crystal; space group; system; theory; result
chalcopyrite lithium indium selenide; -; -; hybrid DFT (HSE06); net magnetization 0.00 μ_B/atom
triclinic RuHf₇BaO₁₆; No. 1; -; DFT (r2SCAN); bulk elastic modulus 179 GPa
tetragonal Cd₂Au₄Na; No. 139; (101) surface; DFT (r2SCAN); specific surface energy 0.73 J m-2
orthorhombic SrLiBS₃; No. 62; -; DFT (r2SCAN); "conduction-band density of states effective mass 1.15 m_0; density of states effective mass of holes mdh 3.75 m_0; smallest splitting between the lowest and next conduction bands near the conduction band minimum 0.25 eV; electron effective mass in the lightest direction 0.71 m_0; heaviest principal electron mass 2.08 m_0; splitting between the spin-up and spin-down conduction band minima 0.00 eV"